DFT results

We ran r2SCAN+rVV10 on 2H-lead diiodide and found that its electron eff. mass (ab plane) is 0.27 m₀ and its electron effective mass along the c axis is 1.6 m₀. We ran r2SCAN+U on La₂ZnCrO₆ (P1̄) and found that its electron effective mass at 16° from the b axis is 2.4 m₀, its conduction-band effective mass 20° off the bc-plane normal is 6.9 m₀ and its me* at 23° from [101] is 31 m₀. When K₂MnBr₂F₂ (I4/mmm) is calculated with r2SCAN+U, the electron eff. mass (ab plane) is 0.48 m₀ and the electron effective mass along the c axis is 0.39 m₀. When C2H7ClN4O4S (P-1) is calculated with r2SCAN+rVV10, the me* at 5° from [11̄1̄] is 1.6 m₀ and the conduction-band effective mass 22° off the bc-plane normal is 5.8 m₀. When Y4(Te4O10)(SO4)4 (P-1) is calculated with r2SCAN meta-GGA, the electron effective mass along the c axis is 0.51 m₀, the electron effective mass me* at 2° from a is 4.5 m₀ and the conduction-band effective mass along the ac-plane normal is 21 m₀. When K₂InPu₃O₁₂ (C2) is calculated with r2SCAN meta-GGA, the electron effective mass along a direction 20° from the reciprocal axis c* is 3.0 m₀, the electron effective mass along the b axis is 5.9 m₀ and the electron effective mass me* at 20° from a is 7.1 m₀. When Tl2CuPSe4 (I-4) is calculated with r2SCAN+rVV10, the electron eff. mass (ab plane) is 0.48 m₀ and the electron effective mass along the c axis is 0.46 m₀. When KNa₂BiCl₆ (R3) is calculated with r2SCAN+rVV10, the electron eff. mass (ab plane) is 1.4 m₀ and the electron effective mass along the c axis is 2.3 m₀.